| Formula | Space group | Case | Functional | Remark | Result |
|---|---|---|---|---|---|
| the gas-phase dissociative ionization e⁻ + SiCl(OSiH3) → SiCl⁺ + SiH3O + 2 e⁻ | - | - | CCSD(T)//ωB97X-D3(BJ) | not checked against measurements | thermodynamic threshold (T = 0 K) 12.84 eV |
| a-HfO₂ (6.7 OH/nm²) | - | reaction Mo(C6H6)2 → Mo(C6H6)* + C6H6, 1.19 nm² slab cell, gas phase at 10 Pa | transition-state theory on rev-vdW-DF2//r2SCAN+rVV10 | not checked against measurements; one patch of a glass that a learned potential made | Arrhenius-form activation energy for release of the gaseous product from the surface at 250 °C 0.35 eV; log10 of the first-order rate constant for desorption of the gaseous product in s⁻¹ at 250 °C 11.7 |
| dissociation of adsorbed CHCHCHC into adsorbed CHCHCH and adsorbed C on the Si-terminated (112) surface of tetragonal MoSi₂ | - | - | r2SCAN+rVV10//rev-vdW-DF2 | not checked against measurements; the surface itself rearranges | Δ_rE for separately adsorbed species 1.16 eV |
| non-crystalline Ga-Zn oxide of metal composition Ga:Zn = 1:5 | - | Zn atom (bonded to 4 O; 2.52 Å from the defect) at interstitial H (charge +1; as a hydroxyl; nearest metals Zn at 2.4 Å, Zn at 2.5 Å, Zn at 2.5 Å, Zn at 2.6 Å and Zn at 2.6 Å) | DFT (r2SCAN) | not checked against measurements; a learned potential made the glass; without the cell's charged background, about 0.2 eV higher per unit of positive charge; with the core hole its sign may differ | initial-state contribution to the Zn 1s binding energy shift from the average over Zn atoms in the defect-free film 0.15 eV; initial-state contribution to the Zn 1s binding energy shift, referenced to the same atom with no defect present 0.31 eV |
| O-deficient, Cd-doped monoclinic HfO₂ (P21/c), 3.12% of cation sites holding Cd and 1.56% of O sites empty for charge neutrality | - | relaxed lattice parameters and positions (zero stress), one Hf₃₁CdO₆₃ SQS, no configurational averaging | r2SCAN+rVV10 | - | mean static dielectric constant at fixed strain 17.1; ε_min^S (static, smallest principal value) 14.2; middle principal static relative permittivity at fixed strain 18.0; largest principal static relative permittivity ε^S 19.2 |
| Si(111), with one H on each top Si atom | - | etch step (*Si)SiH(OH)2 + H2O(g) → *SiH + SiH(OH)3(g) (H2O breaking the last Si-Si back bond), 1.15 nm² cell | transition-state theory on HSE06-D3(BJ)//r2SCAN+rVV10 | r2SCAN+rVV10 missed its lab check on barriers | log10 of the gas-surface reaction rate per open site in s⁻¹ at 1 Torr and 25 °C, gas phase as the initial state -13.7; log10 of the gas-surface reaction rate per open site in s⁻¹ at 1 Torr and 250 °C, gas phase as the initial state -7.0; log10 of the gas-surface reaction rate per open site in s⁻¹ at 1 Torr and 600 °C, gas phase as the initial state -3.3; log10 of the rate coefficient in s⁻¹ for crossing the activation barrier from the adsorbed state, 25 °C -9.3; log10 of the rate coefficient in s⁻¹ for crossing the activation barrier from the adsorbed state, 250 °C -0.1; log10 of the rate coefficient in s⁻¹ for crossing the activation barrier from the adsorbed state, 600 °C 4.8 |
| epitaxial W strained to the in-plane lattice of Pd(100) | - | - | RPBE | the same calculation in r2SCAN+rVV10 missed its lab check on wetting; the program warned about an electronic state; the slab's magnetism may be an artefact | formation energy per atom of monolayer 1 relative to the unstrained bulk metal (negative = wetting) 1.22 eV; differential formation energy per atom of monolayer 2 (reference: unstrained bulk metal) 0.01 eV; differential formation energy per atom of monolayer 3 (reference: unstrained bulk metal) 0.49 eV; surface energy change Δγ at 1 ML, with the film metal referenced to its bulk 2.47 J m-2; E_b(1 ML) = (E_slab + N E_atom − E_ML/slab)/N 6.44 eV; E_buried − E_overlayer per film atom, for the first monolayer under the top substrate layer -1.54 eV |
| non-crystalline Si₃N₄ with 4.3 surface NH₂ and 4.3 surface NH per square nanometer | - | reaction N-H* + Hf(OiPr)4 → N-Hf(OiPr)3* + iPrOH (Hf(OiPr)4 = tetraisopropoxohafnium) at a full inhibitor layer of acetylacetone (enol) (bound by Hacac + NH2* → C5H7O2* + NH3; 3.4 per nm²), less one molecule per cell,, 1.16 nm² periodic slab model | HSE06-D3(BJ)//r2SCAN+rVV10 | not checked against measurements; from a constrained structure, not a true saddle; its edge-sharing tetrahedra may be unusually reactive; one patch of a glass that a learned potential made; the slab has a lower form | transition-state energy referenced to the reactants at infinite separation 1.75 eV; ΔE‡ shift of the TS level by the inhibitor (inhibited − uninhibited, best site on each) 2.97 eV |
| t-phase HfO₂ (P42/nmc) with 3.12% Ni (cation-site basis) and 1.56% compensating O vacancies (O-site basis) | - | relaxed lattice parameters and positions (zero stress), one Hf₃₁NiO₆₃ SQS, no configurational averaging | r2SCAN+rVV10 | the tetragonal cell is distorted, and is tetragonal only on average | cell volume normalized per cation site 32.98 Å3; total magnetization of the cell, spin only, initialized ferromagnetically 2 μB |
| AlN(10-10), with one NH2 on each top Al and one H on each top N | - | Al atom (in CH5AlN; bonded to N and C, and to 2 N of the surface) of the adsorbed product of the step N-AlMe2* + NH3 → N-AlMe(NH2)* + CH4 (earlier: AlMe3 monomer binds at N-H and loses Me as CH4), coverage 1.08 per nm² | r2SCAN on r2SCAN+rVV10 geometries | the product may have lower forms | Bader atomic charge q(Al) in the electronic ground state 2.38 e; net Bader charge of the core-ionized aluminum atom, core-hole charge included 2.61 e; increase in the adsorbate's Bader electron population with the core hole (an overestimate of the charge transfer) 0.39 |
| OH⁺ + SO₂ + 2e⁻ fragmentation channel of gas-phase SO₂(OH) under electron impact | - | - | B2GP-PLYP-D3(BJ)//ωB97X-D3(BJ) | not checked against measurements | thermodynamic threshold (T = 0 K) 14.01 eV |
| hydrogenated amorphous SiCN with 21 atomic percent hydrogen (simulated as Si₄₆N₃₂C₂₆H₂₈) | - | one H2 molecule, most stable location in one simulation box, center-to-nearest-atom distance in undisturbed glass: 2.15 Å, shortest H···H contact: 2.15 Å | r2SCAN+rVV10 | not checked against measurements; the glass is a bond-switching model; for the intact gas, which may also react with the glass | E(host + dissolved gas) − E(host) − E(free gas) -0.14 eV; solution-energy zero-point correction ΔE_ZPE 0.09 eV |
| a-InGaZnO (In:Ga:Zn = 1:1:2) | - | Ga atom (bonded to 4 O; 3.60 Å from the defect) at an O vacancy holding one H (charge +1; as H on metal; the missing O was bonded to 1 In, 1 Ga and 2 Zn; nearest metals Zn at 1.9 Å, Zn at 1.9 Å, In at 2.3 Å, Ga at 2.9 Å and Ga at 3.6 Å) | DFT (r2SCAN) | such values missed their lab check; a learned potential made the glass | ⁷¹Ga quadrupole coupling C_Q (eQV_zz/h) -18.0 MHz; quadrupolar asymmetry parameter η_Q 0.59 |
| gaseous SiH3(NHMe) | - | name: (methylamino)silane | PBE0-D3(BJ)//ωB97X-D3(BJ) | not checked against measurements | IP_vert 8.95 eV; adiabatic ionization energy (AIE) 8.48 eV |
| a-InGaZnO (In:Ga:Zn = 3:1:2) | - | O atom (bonded to 2 In and 2 Zn; 3.02 Å from the defect) at an O vacancy (charge 0; the missing O was bonded to 3 In and 1 Zn; nearest metals Zn at 1.5 Å, In at 2.0 Å, In at 2.4 Å, In at 2.7 Å and In at 3.4 Å) | HSE06 on r2SCAN geometries | such values missed their lab check; a learned potential made the glass; includes a lasting rearrangement of the glass | ¹⁷O quadrupole coupling C_Q (eQV_zz/h) 5.04 MHz |
| Zr₂Ni₂In | No. 127 | geometry optimized at the r²SCAN level | DFT (r2SCAN) | - | ⟨v_F⟩ 4.08 ×10⁵ m/s |
| In-substituted wurtzite AlN (8.33% cation-site substitution) | - | (0001) growth plane, +2% biaxial strain, disorder represented by a single quasi-random Al₄₄In₄N₄₈ supercell | DFT (r2SCAN) | the same calculation in r2SCAN+rVV10 missed its lab check | thickness-extensional coupling factor squared, k_t² 10.1 % |
| gas-phase reaction SiH3(nBu) → SiH2 + butane | - | - | ωB97M-V//PBE0-D3(BJ) | - | ΔrH(298 K) 218.2 kJ mol⁻¹; Gibbs energy change on reaction at 298 K and 1 bar 174 kJ mol⁻¹; Gibbs energy change on reaction at 500 K and 1 bar 143 kJ mol⁻¹; Gibbs energy change on reaction at 700 K and 1 bar 112 kJ mol⁻¹ |
| single Na adatom on a free-standing pristine 1H-WS₂ monolayer | - | - | RPBE on r2SCAN+rVV10 geometries | not checked against measurements | activation energy for penetration of the sheet from the site where it lands 9.02 eV |
| amorphous InGaZnO4 of low density (5.24 g/cm³) | - | Ga atom (bonded to 4 O; 3.67 Å from the defect) at interstitial H (charge +1; as a hydroxyl; nearest metals Ga at 2.4 Å, Zn at 2.4 Å, In at 3.1 Å, Ga at 3.3 Å and Ga at 3.3 Å) | HSE06 on r2SCAN geometries | such values missed their lab check; a learned potential made the glass; the sign means little, as η is near 1 | ⁷¹Ga quadrupole coupling C_Q (eQV_zz/h) -12.6 MHz |
| a-InGaZnO (In:Ga:Zn = 1:3:2) | - | O atom (bonded to 2 Ga and 1 Zn; 3.10 Å from the defect) at an O vacancy (charge +2; the missing O was bonded to 2 Ga and 1 Zn; nearest metals Ga at 2.3 Å, Zn at 2.7 Å, Ga at 3.2 Å, Ga at 3.4 Å and Zn at 3.5 Å) | DFT (r2SCAN) | such values missed their lab check; a learned potential made the glass | ¹⁷O quadrupole coupling C_Q (eQV_zz/h) -4.50 MHz; quadrupolar asymmetry parameter η_Q 0.85 |
| CH₃-terminated amorphous SiO₂ (4.1 Si-CH₃ nm⁻²) | - | N atom (in a molecule with no bond to the surface; bonded to 2 C and Zr; one of 4 alike) of intact adsorbed Zr(NEtMe)4, at a coverage of 0.69/nm² | PBEsol ΔSCF on r2SCAN+rVV10 geometries | its lab check passed, but had no case like this; one small patch, and a learned potential made the glass | N 1s XPS binding energy referred to the vacuum level of the surface before adsorption and calibrated to a single measured peak 401.93 eV |
| parkerite-type Ni₃Bi₂S₂ | - | crystal structure from r²SCAN, lattice constants ordered c < b < a | r2SCAN + SOC | - | ⟨v_F⟩ 4.21 ×10⁵ m/s |
| polar orthorhombic (Pca21) HfO₂ with Al on 6.25% of the cation sites and compensating vacancies on 1.56% of the O sites | - | -1% biaxially strained (001) film, disorder represented by a single Hf₃₀Al₂O₆₃ SQS, concerted polarization flip via Pbcm as the oxygens pass between cations from one side of their plane to the other | r2SCAN+rVV10 | not checked against measurements | ΔE_sw (switching barrier) 149.1 meV per formula unit; end-point energy difference of the switching path (final minus initial) at fixed dopant arrangement 14.5 meV per formula unit; spontaneous polarisation along c, taken as half the switched charge 71.2 μC cm⁻² |
| surface reaction CH₃C(O)CHC(CH₂)O_ads → CH₃CCHC(CH₂)O_ads + O_ads on CoAl(110), Al/Co termination | - | - | RPBE//rev-vdW-DF2 | the program warned about an electronic state | barrier height from the adsorbed reactant to the transition state 0.93 eV |
| non-crystalline In-Zn oxide of metal composition In:Zn = 1:3 | - | Zn atom (neighbours O at 1.93, 1.98 and 2.00 Å; H at 1.69 Å; nearest metal Zn at 2.79 Å; 1.69 Å from the defect) at an O vacancy holding two H (charge +2; as one H on metal and a hydroxyl; the missing O was bonded to 1 In and 3 Zn; nearest metals Zn at 1.9 Å, Zn at 1.9 Å, In at 2.4 Å, Zn at 2.5 Å and Zn at 3.0 Å) | LAK on r2SCAN geometries | such values missed their lab check; a learned potential made the glass; the sign means little, as η is near 1 | C_Q (e²qQ/h) of ⁶⁷Zn -11.2 MHz; quadrupolar asymmetry parameter η_Q 0.94 |
| SiCH₃* + H* → CH₄* + Si* on Cu(111) | - | - | harmonic transition-state theory on optB88-vdW//rev-vdW-DF2 | the same calculation in rev-vdW-DF2 missed its lab check on barriers; only an estimate, as no saddle converged | log10 of the site-normalized forward rate constant in s⁻¹ at unit coverages, 200 °C -8.8; log10 of the site-normalized forward rate constant in s⁻¹ at unit coverages, 300 °C -5.1; log10 of the site-normalized forward rate constant in s⁻¹ at unit coverages, 400 °C -2.5; log10 of the backward rate constant in site⁻¹ s⁻¹ at 300 °C and unit coverages -4.0 |
| Si(110) surface covered with SiO₂ | - | Si dangling bond (backed by three Si, a centre of the Pb family) near the interface, 0.7 Å into the Si from interface 2, total charge 0, reaction: Si• + HF → Si-F + H | HISS | one path at one site in one model; the released atom ends up bonded, not free; an end point may not be fully relaxed; not checked against measurements | final-state energy relative to the isolated neutral dangling bond and gas-phase HF 0.19 eV; total-energy change from separated reactants to separated products 0.49 eV |
| reaction Mo((CH3)3CN)2(N(CH3)2)2* → Mo((CH3)3CN)2(CH3NCH2)(N(CH3)2)* + H* on Mo(110) precovered with 11.4 Si per nm² | - | periodic surface cell of 1.75 square nanometres | harmonic transition-state theory on r2SCAN+rVV10//rev-vdW-DF2 | the same calculation in rev-vdW-DF2 missed its lab check on clean surfaces' barriers; the barrier may be too high, as the path starts above the reactants' lowest state; may be too fast, as any rise to the separated fragments isn't counted | reactive sticking coefficient at 300 °C (log10) 0.0 |
| reaction Ti(CH3CH(CH3)O)4* → Ti(CH3CH(CH3)O)3* + CH3CH(CH3)O* on Si-terminated C54-TiSi2(111) precovered with 17.6 Ti per nm² | - | periodic surface cell of 1.82 square nanometres | RPBE//rev-vdW-DF2 | only an estimate, as no saddle converged | apparent activation barrier, referenced to the gas-phase reactant -1.85 eV; coverage-induced shift of the transition-state energy from its clean-surface value, both relative to the gas phase -3.43 eV |
| interstitial O at the asymmetric 64° grain boundary (8 -9 1 12)/(3 2 -5 -18) in hcp Ru | - | site ranked 99 of 159 from the most stable by a learned potential, 0.8 solute atoms per nm² | LAK + Landauer transport | the same calculation in r2SCAN missed its lab check on pure metals' clean boundaries | impurity-induced excess boundary resistance (resistance × area) 0.073 fΩ m²; areal resistance 0.772 fΩ m²; mean probability of electron backscattering into the (8 9̄ 1 12) grain for incidence from that grain 56.3 %; mean probability of electron backscattering into the (3 2 5̄ 1̄8) grain for incidence from that grain 58.1 %; specific Landauer conductance (per unit area) 0.7413 ×10¹⁵ S/m² |
| rutile-type TiO₂ | - | monodomain I4̄ phase under (001) epitaxial strain of +2%, referred to ideal rutile axes a ≤ b, fixed-strain response at 0 K | DFT-PBEsol | the same calculation in r2SCAN+rVV10 missed its lab check; undoped rutile TiO2 comes out much too soft | isotropic average of the static dielectric tensor 196; static dielectric constant perpendicular to the film 325; static dielectric constant along a 132; static dielectric tensor component ε_bb 132; static dielectric constant along c 325 |